- tetragonal Au₉InSnSb [P4mm]: MACE-MPA-0 (machine-learned potential) lowest zone-centre optic mode frequency (negative when imaginary) 12.91 cm^-1
- trigonal InSc₂N₃ [P3̄m1], lattice parameters set to YSc₂N₃ values: DFT (PBE) lowest zone-centre optic mode frequency (negative when imaginary) 94.81 cm^-1
- orthorhombic InAlAsBi [Pmm2]: PET-OMat-S (machine-learned potential) lowest zone-centre optic mode frequency (negative when imaginary) 46.38 cm^-1
- hexagonal bismuth telluride iodide [P6₃mc]: PBE+D3(BJ) lowest zone-centre optic mode frequency (negative when imaginary) 18.95 cm^-1
- Sr2TiSnO6 [I4/m]: rigid-ion Morse (force field) (remark: doubtful: this method may have relaxed the cell to another structure than the given one) lowest zone-centre optic mode frequency (negative when imaginary) 26.69 cm^-1
- WSSe, two-dimensional (2D) nanosheet, biaxially strained in plane by +1.5%: CHGNet 0.3.0 (machine-learned potential) lowest zone-centre optic mode frequency (negative when imaginary) 157.4 cm^-1
- gray antimony (Sb): SevenNet-l3i5 (machine-learned potential) lowest zone-centre optic mode frequency (negative when imaginary) 94.81 cm^-1
- CuAu-ordered Ga₀.₅Al₀.₅As [P4̄m2]: PBE+D3(BJ) lowest zone-centre optic mode frequency (negative when imaginary) 80.73 cm^-1
- trigonal MoSiC₂ [P3m1], +3% uniaxial strain parallel to [0001]: PET-OMat-S (machine-learned potential) lowest zone-centre optic mode frequency (negative when imaginary) 169.9 cm^-1
- hexagonal AlBAs₂ [P6̄m2]: DFT-LDA lowest zone-centre optic mode frequency (negative when imaginary) -224.2 cm^-1
- trigonal ordered AuCl₀.₅Br₀.₅ [P3m1]: DFT (PBEsol) lowest zone-centre optic mode frequency (negative when imaginary) -43.99 cm^-1
- hexagonal TaGeC₂ [P6₃mc]: PET-MAD-S 1.6 (machine-learned potential) lowest zone-centre optic mode frequency (negative when imaginary) 63.73 cm^-1
- TiNiZn2 [Fm-3m]: MACE-MPA-0 (machine-learned potential) lowest zone-centre optic mode frequency (negative when imaginary) 130.1 cm^-1
- trigonal InGa₅As₆ [P3m1], -3% uniaxial strain parallel to [0001]: GFN1-xTB (tight binding) lowest zone-centre optic mode frequency (negative when imaginary) 17.68 cm^-1
- hexagonal MoC₂ [P6₂22]: PET-OMat-S (machine-learned potential) lowest zone-centre optic mode frequency (negative when imaginary) -528.2 cm^-1
- rhombohedral nickel subsulphide, under biaxial strain of -3% in the (0001) plane: DFT (PBE) lowest zone-centre optic mode frequency (negative when imaginary) 201.9 cm^-1
- Pb2ZrSnO6 [Cm]: MACE-MPA-0 (machine-learned potential) lowest zone-centre optic mode frequency (negative when imaginary) -73.60 cm^-1
- orthorhombic ordered GaP₀.₂Sb₀.₈ [Imm2]: MACE-MPA-0 (machine-learned potential) lowest zone-centre optic mode frequency (negative when imaginary) 47.45 cm^-1
- rhombohedral PbSnP₂ [R3m], under biaxial strain of +3% in the (0001) plane: PET-MAD-S 1.6+D3(BJ) (machine-learned potential) lowest zone-centre optic mode frequency (negative when imaginary) 37.91 cm^-1
- zinc-blende aluminium antimonide, under biaxial strain of +1% in the (111) plane: DFT (PBEsol) lowest zone-centre optic mode frequency (negative when imaginary) 305.8 cm^-1
- trigonal Te [P3121]: PET-OMAD-S (machine-learned potential) lowest zone-centre optic mode frequency (negative when imaginary) 78.45 cm^-1
- tetragonal FeCoPdNi [P4mm]: EAM (force field) lowest zone-centre optic mode frequency (negative when imaginary) 152.5 cm^-1
- cubic ordered Na₀.₇₅Li₀.₂₅Br [P4̄3m]: DFT (PBE) lowest zone-centre optic mode frequency (negative when imaginary) 44.38 cm^-1, mean clamped-ion dielectric constant 2.393, direction-averaged n(0) 1.547, birefringence n∥ − n⊥ relative to the optic axis 0.000
- CdI2-type magnesium diiodide [P3̄m1], under biaxial strain of +2.4% in the (0001) plane: PBE+D3 (remark: doubtful) lowest zone-centre optic mode frequency (negative when imaginary) 62.77 cm^-1